Formula, Space group, System, Theory, Remark, Result
CoPtCu12, R-3, -, EAM (force field), not the ground state, isotropic shear modulus μ (Hill approximation) 56.08 GPa; Hill Young's modulus EH 144.5 GPa; second-order elastic constant C11 209.6 GPa; second-order elastic constant C12 74.89 GPa; second-order elastic constant C13 56.34 GPa; second-order elastic constant C33 229.1 GPa
ScRhAu2, I-4m2, "(100) surface, 8.1 Å film", PET-OMat-S (machine-learned potential), -, surface energy σ 1.42 J m-2
MgHf2In3, Cmmm, "Al substitutional on Mg (AlMg), 1 in 6", HSE06, -, energy of substitution 0.12 eV
(100)-oriented Cu2GeSeTe2 surface, Imm2, 8.5 Å film, SCAN+rVV10, doubtful: it includes the strain energy of another functional's geometry, surface energy σ 0.48 J m-2